Simulation summary

Within HSE, the B_Si-Ni_i complex in diamond cubic Si (Fd-3m, #227) (charge 0, spin 1/2, about Cs symmetry, nucleus: Ni with 1 B at 2.10 Å and 7 Si at 2.44 to 2.77 Å, part of the defect and with the most spin) (remark: transition-metal guests' couplings missed their lab check; much of the isotropic part may be the PAW potential's error; the orbital term is left out, and may be large) is found to have a principal ⁶¹Ni hyperfine value (smallest in size) of -103 MHz, a principal ⁶¹Ni hyperfine value (middle in size) of 113 MHz, a principal ⁶¹Ni hyperfine value (largest in size) of 131 MHz and a core-polarization part of the isotropic ⁶¹Ni hyperfine coupling of 76.2 MHz.